DFT results

Ti2SiGe (P2/m), neutral Si-on-Ge antisite, 24-atom cell / DFT-r2SCAN / density of states within about 0.4 eV of the Fermi level 0.565 states/eV per atom
MgCu2-type SrAl2 (Fd-3m), neutral Al vacancy, 48-atom cell / DFT-r2SCAN (remark: doubtful: the average over energy may be far from the value at the Fermi level itself, and can even change the other way) / density of states within about 0.4 eV of the Fermi level 0.499 states/eV per atom
monoclinic Pd2Au3CuSbSi3 (Pm) / DFT-PBE / density of states within about 0.4 eV of the Fermi level 0.374 states/eV per atom
211 MAX phase Nb2AlC, Ge_Al, sublattice concentration 1/8 / DFT-PBEsol / density of states within about 0.4 eV of the Fermi level 0.371 states/eV per atom
hexagonal TiTaSi2 (P-6m2) / DFT-r2SCAN / density of states within about 0.4 eV of the Fermi level 0.460 states/eV per atom
monoclinic Ta3MoSe8 (Cm), P_Se (site 7 of 8), 6.25% P doping / r²SCAN+D3(BJ) (remark: doubtful: the cells may differ in a second way, such as a distortion that only some of them made, so their differences needn't come from the stated change) / density of states within about 0.4 eV of the Fermi level 0.491 states/eV per atom
Sn2GeSi5 (R3m), Al substituting for Si (next to 4 Si), 1 in 20 / DFT-PBEsol / density of states within about 0.4 eV of the Fermi level 0.136 states/eV per atom
cubic Co7Al9 (Pm-3m), neutral Al_Co (site 2 of 3), 32-atom host supercell / optB86b-vdW / density of states within about 0.4 eV of the Fermi level 0.507 states/eV per atom / spin polarisation near the Fermi level 6.51 % / net spin moment of the cell 3.099 μB / largest spin moment on one atom 0.391 μB